Computed values

Within evGW0@r2SCAN, CGe2Si5 (space group I-42m) (+1.5% shear strain between [110] and [001]) is found to have a calculated band gap of 0.80 eV.
ordered Al0.5In0.5O (space group #107) (+2% [110] uniaxial strain) was studied in r2SCAN+D4, where its calculated band gap equals 2.81 eV.
Within HSE, Rh4Ti2SiGe (space group #65) (biaxially strained by +1.5% in the (001) plane) is found to have a calculated band gap of 0.00 eV.
GeSiC (space group #156) was studied in mBEEF, where its calculated band gap equals 0.00 eV.
CaIrAl4Si2 (calcium iridium aluminum silicide) (space group #123) was studied in HSE, where its calculated band gap equals 0.00 eV.
SrInSnH (strontium indium tin hydride) (space group #156) was studied in MGGAC, where its calculated band gap equals 0.90 eV.
Ga2Al2PAs3 (space group #25) was studied in HSE, where its calculated band gap equals 1.96 eV.
Within r²SCAN, intermetallic IrPdCuAl (space group #216) (+0.5% [110] uniaxial strain) is found to have a calculated band gap of 0.00 eV.
Within HSE, Zn4Cd4S5Se3 (space group #156) (in the Mg4Zn4S5Se3 lattice) is found to have a calculated band gap of 1.74 eV.
Within optB88-vdW, InAl3Ga3P4Sb3 (space group Cm) (-1.5% biaxial strain in the (001) plane) is found to have a calculated band gap of 0.34 eV.
Within HSEsol, AgMnSe2 (silver manganese selenide) (space group #122) (remark: not the ground state; doubtful: it relaxed to a cell whose proportions differ from the given one's by over 8%) is found to have a calculated band gap of 0.00 eV.
Within HSE, YScAl2N4 (yttrium scandium aluminum nitride) (space group #123) is found to have a calculated band gap of 1.77 eV.
Within DD-PBE0+SOC, Ba2Bi2O5 (barium bismuth oxide) (space group #14) is found to have a calculated band gap of 3.26 eV.
Within HSE06+D3, 3R-ZrCl2 is found to have a calculated band gap of 1.43 eV.
Within HISS, TaNbAsBi (space group Pc) is found to have a calculated band gap of 0.00 eV.
Sc3HfN4 (scandium hafnium nitride) (space group #65) was studied in HSE, where its calculated band gap equals 0.00 eV.
Ti2TaNbC4 (titanium tantalum niobium carbide) (space group #25) was studied in GGA-PBEsol, where its calculated band gap equals 0.00 eV.
Within HSE, Pb2Ti3O8 (lead titanium oxide) (space group #12) (biaxially strained by +0.5% in the (010) plane) is found to have a calculated band gap of 2.94 eV.
Pb4SSe2Te (space group #10) (biaxially strained by -0.8% in the (001) plane) was studied in HSE, where its calculated band gap equals 0.54 eV.
Within HSE03, AsSAt (space group #11) is found to have a calculated band gap of 1.50 eV.
Within GGA-PBEsol, FeTaO4 (space group I-4m2) (-3.6% biaxial strain in the (001) plane) is found to have a calculated band gap of 0.75 eV.
NaBrCl2 (space group #194) was studied in LDA, where its calculated band gap equals 1.48 eV.
intermetallic ZnPd3Cu4 (space group #229) was studied in HSE, where its calculated band gap equals 0.00 eV.
Within MGGAC, intermetallic W2AuPd3 (space group #25) is found to have a calculated band gap of 0.00 eV.